Calculated properties

HSE predicts that Ge at the Ta position in TaZrN3 [Pnma] (1 in 8) has a theoretical maximum gap around the Fermi energy of 0.509 eV, a theoretical ε(lowest unoccupied) − ε(highest occupied) of 0.509 eV, a total spin moment per cell of 1 μ_B and a maximum local spin moment of 0.647 μ_B. optB86b-vdW gives In2AgNi [Imm2] (remark: doubtful: it includes the strain energy of another functional's geometry) an E_f of 0.0 eV atom⁻¹. HSE predicts that a neutral Ni vacancy in ScCo2NiC [P4/mmm] (30-atom cell, from the pure elements) (remark: doubtful: it includes the strain energy of another functional's geometry) has a formation enthalpy of 1.2 eV. r2SCAN+rVV10 predicts that Sb at the Te position in ordered K0.5Na0.5CuTe [P-3m1] (1 in 8) has an energy of substitution of 1.3 eV.